Simulation summary

formula; space group; theory; result
AgAlIrNb; F-43m; HISS; "Voigt–Reuss–Hill shear modulus 30.18 GPa; modulus of elasticity (Hill average) 86.47 GPa; elastic stiffness c11 222.5 GPa; elastic stiffness c12 209.9 GPa; elastic stiffness c44 73.28 GPa; Poisson's ratio (Voigt–Reuss–Hill average) 0.433"
Pb3SnTe4; C2/m; LDA; "Voigt–Reuss–Hill shear modulus 32.14 GPa; modulus of elasticity (Hill average) 79.09 GPa; Poisson's ratio (Voigt–Reuss–Hill average) 0.230; polycrystalline longitudinal sound velocity 3.346 km/s; transverse wave speed cT in a polycrystalline solid 1.981 km/s"
AuBaSbSr; F-43m; PET-MAD-S 1.6 (machine-learned potential); "Voigt–Reuss–Hill shear modulus 17.45 GPa; modulus of elasticity (Hill average) 45.11 GPa; elastic stiffness c11 74.94 GPa; elastic stiffness c12 16.88 GPa; elastic stiffness c44 12.25 GPa; Poisson's ratio (Voigt–Reuss–Hill average) 0.292"
Ag3KRb2Sb2; R-3m; PET-MAD-S 1.6 (machine-learned potential); "Voigt–Reuss–Hill shear modulus 5.40 GPa; modulus of elasticity (Hill average) 14.72 GPa; elastic stiffness c11 28.45 GPa; elastic stiffness c12 11.75 GPa; elastic stiffness c13 11.78 GPa; elastic stiffness c33 34.46 GPa"